According to DFT (r2SCAN), InGaZnO₄:W (R3m) at a doping concentration of 7.7×10²⁰ cm⁻³ (6.25% of Ga replaced) (layered crystal, Ga and Zn never sharing a layer, neutral dopant supercell, cell not relaxed after doping (undoped r2SCAN lattice), 3m site, no spin-orbit) (remark: not checked against measurements; another form is close in energy, and other methods may prefer it) has a share of the conduction band edge on W of 0.7 % and a spin splitting of the conduction band edge (minority minus majority) of 0.020 eV.